First-principles data

According to r2SCAN+rVV10, NaCl-type gadolinium antimonide has a 11 component of the elastic stiffness tensor in Voigt notation of 159 GPa, a 12 component of the elastic stiffness tensor in Voigt notation of 15.6 GPa and a 44 component of the elastic stiffness tensor in Voigt notation of 25.8 GPa.